Within r²SCAN, RbThReN4 [P21/m, No. 11] is found to have an electrons per atom (filled shells, Re 5d) of 4.2, a band centre from the valence band top (filled shells, Re 5d) of -3.84 eV, an electrons per atom (filled shells, N 2p) of 4.0 and a band centre from the valence band top (filled shells, N 2p) of -1.94 eV.
Within r²SCAN, LiTh2(PO4)3 [Cc, No. 9] is found to have an electrons per atom (filled shells, O 2p) of 4.9 and a band centre from the valence band top (filled shells, O 2p) of -2.62 eV.
Ca3Fe2N4 [Imm2] was studied in r²SCAN, where its electrons per atom (filled shells, Fe 3d) equals 6.3, its band centre from the valence band top (filled shells, Fe 3d) equals -2.51 eV, its electrons per atom (filled shells, N 2p) equals 4.4 and its band centre from the valence band top (filled shells, N 2p) equals -2.87 eV.
Hf2NbGe2 [P4/mbm, No. 127] was studied in r²SCAN, where its electrons per atom (filled shells, Hf 5d) equals 3.1, its band centre from the Fermi level (filled shells, Hf 5d) equals -2.30 eV, its electrons per atom (filled shells, Nb 4d) equals 4.3, its band centre from the Fermi level (filled shells, Nb 4d) equals -1.66 eV, its electrons per atom (filled shells, Ge 4s) equals 1.2 and its band centre from the Fermi level (filled shells, Ge 4s) equals -9.48 eV.
Within r2SCAN+U, LiV2F6 [P42/mnm] is found to have an electrons per atom (filled shells, V 3d) of 3.1, a band centre from the Fermi level (filled shells, V 3d) of -2.26 eV, an electrons per atom (filled shells, F 2p) of 5.7 and a band centre from the Fermi level (filled shells, F 2p) of -6.44 eV.
Within r²SCAN, La3Mg2Ge4 [C2/m, No. 12] is found to have an electrons per atom (filled shells, Ge 4p) of 3.2 and a band centre from the Fermi level (filled shells, Ge 4p) of -2.37 eV.
C12H12AgN3O5 [P-1, No. 2] was studied in r2SCAN+rVV10, where its electrons per atom (filled shells, Ag 4d) equals 9.9, its band centre from the valence band top (filled shells, Ag 4d) equals -1.53 eV, its electrons per atom (filled shells, C 2p) equals 2.7, its band centre from the valence band top (filled shells, C 2p) equals -5.73 eV, its electrons per atom (filled shells, O 2p) equals 4.5 and its band centre from the valence band top (filled shells, O 2p) equals -4.35 eV.
Within r²SCAN, Ba2BiScO6 [Fm-3m] is found to have an electrons per atom (filled shells, Ba 5p) of 5.9, a band centre from the valence band top (filled shells, Ba 5p) of -10.44 eV, an electrons per atom (filled shells, Bi 6s) of 0.9, a band centre from the valence band top (filled shells, Bi 6s) of -8.48 eV, an electrons per atom (filled shells, Bi 6p) of 1.1 and a band centre from the valence band top (filled shells, Bi 6p) of -3.85 eV.